We ran a collision-limit estimate on ωB97M-V//PBE0-D3(BJ) on the gas-phase reaction BBr3(py) → BBr3 + pyridine (py: pyridine) (remark: not checked against measurements) and found that its log₁₀ of the upper-bound high-pressure-limit rate coefficient in s⁻¹ at 200 °C is 5.3, its log₁₀ of the upper-bound high-pressure-limit rate coefficient in s⁻¹ at 300 °C is 7.6 and its log₁₀ of the upper-bound high-pressure-limit rate coefficient in s⁻¹ at 400 °C is 9.3.

We ran r2SCAN+rVV10 on polar orthorhombic (Pca21) Hf0.5Zr0.5O2 with Sn on 18.8% of the cation sites (stress-free, one quasi-random Hf13Zr13Sn6O64 cell) (remark: not checked against measurements) and found that its mean electronic dielectric constant is 4.82.

We ran ωB97X-D3(BJ) on the gas-phase reaction Si(CH3)2(N(CH3)2)2 + cyclo[NHSiH2NHSiH2] → Si(CH3)2(N(CH3)2)(NHSiH2NHSiH2N(CH3)2) (second reactant: a molecular model of a silazane ring of two Si; surface modeled: silicon nitride) (remark: a structure keeps a stray imaginary mode) and found that its length of the silicon–nitrogen bond that reacts in the second reactant is 1.73 angstrom, its Si–N Mayer bond order in the second reactant (reacting bond) is 1.05 and its second reactant's Hirshfeld charge on the reaction-site silicon atom is 0.42 e.

When a Pt atom occupying a Zn lattice site in zincite (ZnO) (with the pure elements as reservoirs) is calculated with rev-vdW-DF2 with HSE06 band edges (remark: not checked against measurements), the midgap formation energy is 4.69 eV and the defect charge state q (EF at midgap) is 1 e.

When a P4mm PbTiO₃(001) ferroelectric capacitor with SrO-terminated SrRuO₃(001) top and bottom electrodes in short circuit (17 cation planes thick, ending in TiO2, cubic perovskite SrRuO3 strained to fit the film, abrupt single-domain model) is calculated with PBEsol with a finer k-mesh on r2SCAN+rVV10 geometries (remark: the same calculation in HSE06 missed its lab check; sensitive to spin; carriers spilled into the film in r2SCAN+rVV10, so barriers and fields reflect a pinned band edge, not the interface), the electron Schottky barrier height with polarization pointing away from the interface is 1.15 eV, the Schottky barrier for electrons ΦBn (P toward the contact) is -0.08 eV, the hole Schottky barrier height with polarization pointing away from the interface is 0.44 eV and the p-type Schottky barrier with polarisation pointing towards the interface is 1.66 eV.

We ran transition-state theory with Eckart tunneling on PBE0-D3(BJ)//ωB97X-D3(BJ) on the vapor-phase ligand metathesis of Rh(CH₂CHCH₂)(CO)₂ with BH₃ giving RhH(CO)₂ and BH₂CH₂CHCH₂ (remark: not checked against measurements; in ωB97M-V at 300 °C it's limited by the products' separation, so only an upper bound; overstated, as the saddle lies below the reactants) and found that its log₁₀ of the rate coefficient in cm³ molecule⁻¹ s⁻¹ at 100 °C in the high-pressure limit is -19.4, its log₁₀ of the rate coefficient in cm³ molecule⁻¹ s⁻¹ at 200 °C in the high-pressure limit is -16.6, its log₁₀ of the rate coefficient in cm³ molecule⁻¹ s⁻¹ at 300 °C in the high-pressure limit is -14.8 and its log₁₀ of the rate coefficient in cm³ molecule⁻¹ s⁻¹ at 400 °C in the high-pressure limit is -13.6.

When an Au atom occupying a B lattice site in h-BN (P6₃/mmc, no. 194) is calculated with r2SCAN+rVV10 (remark: the spin is unsure), the number of unpaired electrons in the +1 charge state is 1, the number of unpaired electrons in the 0 charge state is 2, the number of unpaired electrons in the -1 charge state is 1, the number of unpaired electrons in the -2 charge state is 0.0, the local magnetic moment on the Au atom in charge state +1, within its PAW sphere is 0.19 μ_B and the local magnetic moment on the Au atom in charge state 0, within its PAW sphere is 0.44 μ_B.

We ran rev-vdW-DF2 on I in place of one Si atom in the top plane of the Si-terminated tetragonal WSi2(112) surface (I relaxes off the site) (remark: this method missed its lab check on pure metals) and found that its I-for-Si substitutional energy with μ(I) = E(HI, gas) − ½E(H₂, gas) and μ(Si) = E(solid Si) per atom is -0.90 eV and its ΔE_seg (this site minus the equivalent site at 4.4 Å depth) is -4.92 eV.